{"compound": "Hf2TiSnS8", "space_group": "C2/m", "method": "DFT (r2SCAN)", "hole mass (harmonic mean over directions) [m_e]": 0.887}